{"compound": "rhombohedral KCrS₂ (potassium chromium disulfide)", "space_group": "No. 160", "system": "Sn-on-Cr substitution, 1 in 7", "method": "LAK", "total spin magnetic moment of the cell [Bohr magnetons]": 17, "highest spin magnetic moment among all atomic sites [Bohr magnetons]": 3.037}
{"compound": "orthorhombic barium indium gallium oxide (Ba₂InGaO₅)", "space_group": "No. 46", "system": "Cd-on-Ga substitution, 1 in 4", "method": "WC", "remark": "doubtful: the moment doesn't fit the electron count, so bands are partly filled on this k-mesh", "total spin magnetic moment of the cell [Bohr magnetons]": 0.778, "highest spin magnetic moment among all atomic sites [Bohr magnetons]": 0.148}
{"compound": "GaAl2BAs4", "space_group": "R3m", "system": "neutral As-on-Al antisite (site 2 of 2), 32-atom cell", "method": "HSE12", "total spin magnetic moment of the cell [Bohr magnetons]": 0.014, "highest spin magnetic moment among all atomic sites [Bohr magnetons]": 0.005}
{"compound": "monoclinic Ga₈N₇P", "space_group": "No. 8", "system": "neutral Ga vacancy (site 2 of 6), 32-atom cell", "method": "r2SCAN meta-GGA", "total spin magnetic moment of the cell [Bohr magnetons]": 1, "highest spin magnetic moment among all atomic sites [Bohr magnetons]": 0.251}
{"compound": "stannite-type Cu₂HgSnTe₄", "system": "Ru-on-Sn substitution, 1 in 4", "method": "r²SCAN+rVV10", "total spin magnetic moment of the cell [Bohr magnetons]": 0.000, "highest spin magnetic moment among all atomic sites [Bohr magnetons]": 0.000}
{"compound": "cubic CaSiO3 perovskite", "space_group": "Pm-3m", "system": "W substituting for Si, 1 in 8", "method": "r2SCAN meta-GGA", "total spin magnetic moment of the cell [Bohr magnetons]": 2}
{"compound": "rhombohedral InGaZnO₄ (IGZO)", "space_group": "No. 160", "system": "Er-on-In substitution, 1 in 4", "method": "GGA-PBEsol", "total spin magnetic moment of the cell [Bohr magnetons]": 3, "highest spin magnetic moment among all atomic sites [Bohr magnetons]": 2.833}
{"compound": "SnAt₂", "system": "In-on-Sn substitution in a sheet, 1 in 12", "method": "SOGGA", "total spin magnetic moment of the cell [Bohr magnetons]": 1, "highest spin magnetic moment among all atomic sites [Bohr magnetons]": 0.265}
{"compound": "monoclinic platinum silver sulfide (Pt₂AgS₄)", "space_group": "No. 10", "system": "As-on-S substitution (next to 2 Ag and 2 Pt), 1 in 16", "method": "GGA-PBEsol", "remark": "doubtful: the moment doesn't fit the electron count, so bands are partly filled on this k-mesh", "total spin magnetic moment of the cell [Bohr magnetons]": 0.775, "highest spin magnetic moment among all atomic sites [Bohr magnetons]": 0.207}
{"compound": "orthorhombic magnesium zirconium titanium oxide (MgZrTiO₅)", "space_group": "No. 36", "system": "N-on-O substitution (site 5 of 5), 10% N", "method": "LDA+U", "total spin magnetic moment of the cell [Bohr magnetons]": 1, "highest spin magnetic moment among all atomic sites [Bohr magnetons]": 0.522}
{"compound": "rhombohedral thallium tantalum fluoride (TlTaF₆)", "space_group": "No. 148", "system": "neutral Tl vacancy, 32-atom cell", "method": "r2SCAN meta-GGA", "remark": "doubtful", "total spin magnetic moment of the cell [Bohr magnetons]": 0.250, "highest spin magnetic moment among all atomic sites [Bohr magnetons]": 0.042}
{"compound": "hexagonal potassium lead phosphide (KPbP)", "space_group": "No. 186", "system": "C-on-P substitution, 25% C", "method": "r2SCAN meta-GGA", "total spin magnetic moment of the cell [Bohr magnetons]": 1}